First-principles data

Formula & Symmetry & Method & Result \\
\hline
Ti2MnSi2 & Immm & r2SCAN meta-GGA & avg. Bader vol. (Ti) 10.8 Å^3; avg. Bader vol. (Mn) 14.0 Å^3; avg. Bader vol. (Si) 18.4 Å^3 \\
tetragonal PtLaCa & P4/mmm & r2SCAN meta-GGA & avg. Bader vol. (Ca) 23.5 Å^3; avg. Bader vol. (La) 30.7 Å^3; avg. Bader vol. (Pt) 45.7 Å^3 \\
tetragonal Ga$_4$CuPd$_3$Y$_2$ & P-4m2 & r2SCAN meta-GGA & avg. Bader vol. (Y) 16.2 Å^3; avg. Bader vol. (Pd) 22.3 Å^3; avg. Bader vol. (Cu) 16.0 Å^3; avg. Bader vol. (Ga) 16.3 Å^3 \\
monoclinic WBaN$_3$ & P2$_1$/c & r2SCAN meta-GGA & avg. Bader vol. (Ba) 24.3 Å^3; avg. Bader vol. (W) 12.8 Å^3; avg. Bader vol. (N) 15.6 Å^3 \\